Calculated properties

triclinic Na₃LiWO₅ [P1̄] was studied in DFT-r2SCAN, where its modulus of rigidity (G) equals 46.7 GPa, its modulus of elasticity equals 114 GPa, its ν equals 0.22, its D_calc equals 4.98 g/cm3, its bulk modulus under hydrostatic loading equals 61.2 GPa and its elastic anisotropy (universal index) equals 1.2.
rhombohedral RbCeSe₂ [R3̄m] was studied in r2SCAN+rVV10, where its C11 equals 70.8 GPa, its C12 equals 20.7 GPa, its C13 equals 23.2 GPa, its C33 equals 57.2 GPa, its C44 equals 23.4 GPa and its C14 equals 9.4 GPa.
tetragonal SrAgGa₆ [P4/mmm] was studied in DFT-r2SCAN, where its mean Bader atomic volume of strontium equals 19.6 Å3, its mean Bader atomic volume of silver equals 20.1 Å3 and its mean Bader atomic volume of gallium equals 20.4 Å3.
hexagonal CaRh₆Ge₃Si [P6̄m2] was studied in DFT-r2SCAN, where its magnitude of CQ(Ge) equals 39.3 MHz, its highest Ge NQR frequency equals 6.46 MHz, its Vzz(Si) equals 0.73 ×10²¹ V/m² and its quadrupole asymmetry parameter for silicon equals 0.00.
tetragonal FrK₂CoO₂ [I4/mmm] was studied in DFT-r2SCAN, where its Co–O nearest-neighbor distance equals 1.74 angstrom, its K–O nearest-neighbor distance equals 2.73 angstrom and its Fr–O nearest-neighbor distance equals 3.24 angstrom.
hexagonal Ca₃Bi₂Sb [P6₃/mcm] was studied in r2SCAN+rVV10, where its E_form equals -0.98 eV/atom.
Within r2SCAN+rVV10, orthorhombic La₄As₃F [Cmmm] is found to have a C11 of 105 GPa, a C12 of 23.5 GPa, a C13 of 55.2 GPa, a C22 of 150 GPa, a C23 of 29.4 GPa and a C33 of 115 GPa.
Within r2SCAN+rVV10, Li3Tl3CdI8 [R-3m] is found to have an average net Bader charge per Li atom of 0.91 e, an average net Bader charge per Tl atom of 0.59 e, an average net Bader charge per Cd atom of 0.92 e and an average net Bader charge per I atom of -0.68 e.